Calculated properties

Compound, Symmetry, Functional, Remark, Energy of mixing from Si5C7 and Ge5C7 in the Cm structure [meV/atom]
Si₂Ge₃C₇, "Cm, no. 8", PET-MAD-S 1.6 (machine-learned potential), doubtful: the cell and its end members may not have kept one structure, 27.63